First-principles data

* La4OP2Sb (Cmcm): r2SCAN+rVV10 color coordinate L* 64, redness (a*) 0.00, CIELAB b* -1, C* (CIELAB color) 1
* Mg11YZn (C2/m): DFT (r2SCAN) color coordinate L* 91, redness (a*) 0.00, CIELAB b* -1, C* (CIELAB color) 1
* Ag2GaSrZn (Imm2): DFT (r2SCAN) color coordinate L* 89, redness (a*) -2, CIELAB b* 3, C* (CIELAB color) 4
* Sr3Fe2TiO9 (P4/mmm): r2SCAN+U color coordinate L* 51, redness (a*) 1, CIELAB b* -14, C* (CIELAB color) 14
* ScSn2YZn2 (P63/mmc): DFT (r2SCAN) color coordinate L* 78, redness (a*) -1, CIELAB b* 1, C* (CIELAB color) 2
* Ba3Ir4Ge4 (I-43m): DFT (r2SCAN) color coordinate L* 71, redness (a*) 1, CIELAB b* 3, C* (CIELAB color) 3
* BeEu3O5 (Pnma): DFT (r2SCAN) color coordinate L* 44, redness (a*) 0.00, CIELAB b* 0.00, C* (CIELAB color) 0.00
* Pt7Ru (Fm-3m): DFT (r2SCAN) color coordinate L* 91, redness (a*) 0.00, CIELAB b* 2, C* (CIELAB color) 2
* B2CoNbNi (I-4m2): DFT (r2SCAN) color coordinate L* 80, redness (a*) 2, CIELAB b* 8, C* (CIELAB color) 8
* CaCu8In3 (R3m): DFT (r2SCAN) color coordinate L* 85, redness (a*) 0.00, CIELAB b* 4, C* (CIELAB color) 4
* MgPd9Te2 (P4/mmm): DFT (r2SCAN) color coordinate L* 84, redness (a*) 0.00, CIELAB b* 3, C* (CIELAB color) 3
* Al4La2Pd3Rh (P-4m2): DFT (r2SCAN) color coordinate L* 81, redness (a*) -1, CIELAB b* 10, C* (CIELAB color) 10
* Ag2Al4Ba3 (C2/m): DFT (r2SCAN) color coordinate L* 74, redness (a*) 3, CIELAB b* -4, C* (CIELAB color) 5
* HfIn3NiRh2Zr2 (Amm2): DFT (r2SCAN) color coordinate L* 78, redness (a*) -3, CIELAB b* 3, C* (CIELAB color) 4
* Cu4In2MgMn (P4/mmm): DFT (r2SCAN) color coordinate L* 79, redness (a*) 0.00, CIELAB b* 0.00, C* (CIELAB color) 0.00
* HgZr3 (Pm-3n): DFT (r2SCAN) color coordinate L* 84, redness (a*) 3, CIELAB b* 2, C* (CIELAB color) 4